DFT results

DFT (r2SCAN) predicts that Ba3Mg2Cu2P4 (P-3m1, no. 164) has a hole mass (in the ab plane) of 0.26 m_e and a hole mass (along c) of 37 m_e.
r²SCAN+rVV10 predicts that C15H12BrClN2O3 (Cc) has a hole mass (along b) of 18 m_e and a hole mass (at 2° from [101]) of 21 m_e.
r²SCAN+rVV10 gives CsBaZnBr5 (C2/c, no. 15) a hole mass (along c) of 3.5 m_e, a hole mass (normal to the bc plane) of 7.1 m_e and a hole mass (along b) of 14 m_e.
r²SCAN+rVV10 gives Be2ICl3 (Cm, no. 8) a hole mass (at 23° from [10−1]) of 5.9 m_e, a hole mass (along b) of 11 m_e and a hole mass (at 20° from [101]) of 17 m_e.
DFT (r2SCAN) gives Ba2CaRe2N6 (C2/m, no. 12) a hole mass (along b) of 0.93 m_e, a hole mass (at 8° from a) of 8.9 m_e and a hole mass (at 8° from the normal to the ab plane) of 34 m_e.
r²SCAN+rVV10 predicts that C15H11IO4 (P-1, no. 2) has a hole mass (at 6° from the normal to the bc plane) of 1.3 m_e and a hole mass (at 5° from b) of 2.6 m_e.
r²SCAN+rVV10 predicts that stannite Cu2HgSiTe4 (I-42m, no. 121) has a hole mass (in the ab plane) of 0.47 m_e and a hole mass (along c) of 0.44 m_e.
DFT (r2SCAN) predicts that Mg3BeAl8O16 (P63mc) has a hole mass (in the ab plane) of 4.5 m_e.
r²SCAN+rVV10 gives LaSe2 (Pma2, no. 28) a hole mass (along a) of 0.10 m_e and a hole mass (along b) of 0.27 m_e.
DFT (r2SCAN) gives Na3CuF7 (Cm) a hole mass (along b) of 27 m_e.
DFT (r2SCAN) predicts that RbCd(CO3)F (P-6m2, no. 187) has a hole mass (in the ab plane) of 4.9 m_e.
r²SCAN+rVV10 predicts that Hg3As2Br2 (P-1, no. 2) has a hole mass (at 12° from b) of 0.26 m_e, a hole mass (at 12° from the normal to the bc plane) of 0.58 m_e and a hole mass (at 6° from the normal to the ab plane) of 2.6 m_e.
r²SCAN+rVV10 gives KAmGeS4 (P21) a hole mass (along b) of 1.8 m_e and a hole mass (along a) of 18 m_e.
r²SCAN+rVV10 gives InGaZrBr6 (P-31c, no. 163) a hole mass (in the ab plane) of 0.78 m_e and a hole mass (along c) of 3.5 m_e.
r²SCAN+U predicts that Ba2Co(AsO4)2 (P-1) has a hole mass (at 2° from a) of 5.9 m_e and a hole mass (at 9° from [011]) of 27 m_e.
DFT (r2SCAN) predicts that NaAg2(HF2)F2 (Fmm2, no. 42) has a hole mass (along c) of 1.1 m_e, a hole mass (along a) of 3.0 m_e and a hole mass (along b) of 48 m_e.
r²SCAN+rVV10 gives Rb3Nd2BiSe6 (C2/m) a hole mass (along b) of 1.2 m_e, a hole mass (at 4° from a) of 1.3 m_e and a hole mass (at 4° from the normal to the ab plane) of 10 m_e.
DFT (r2SCAN) gives Na2In2(HPO4)4·H2O (P-1) a hole mass (at 6° from c) of 4.5 m_e and a hole mass (at 27° from [11−1]) of 36 m_e.
r²SCAN+U gives Sr3CrSbO7 (I4mm) a hole mass (in the ab plane) of 2.2 m_e.
r²SCAN+U predicts that CsCrW2O8 (P-3m1, no. 164) has a hole mass (in the ab plane) of 3.3 m_e.
r²SCAN+U+rVV10 predicts that KCrSn2Br8 (P-1, no. 2) has a hole mass (at 9° from c) of 1.4 m_e, a hole mass (at 15° from [110]) of 3.5 m_e and a hole mass (at 16° from [1−10]) of 11 m_e.
r²SCAN+rVV10 gives Ce4O4Br3Cl (Amm2) a hole mass (along b) of 11 m_e and a hole mass (along a) of 46 m_e.
r²SCAN+rVV10 predicts that Ca4Te2SeS (P2/m, no. 10) has a hole mass (along b) of 0.50 m_e, a hole mass (along a) of 0.55 m_e and a hole mass (normal to the ab plane) of 1.1 m_e.
DFT (r2SCAN) predicts that LuCu2O4 (I4_1/a, no. 88) has a hole mass (in the ab plane) of 6.2 m_e and a hole mass (along c) of 3.3 m_e.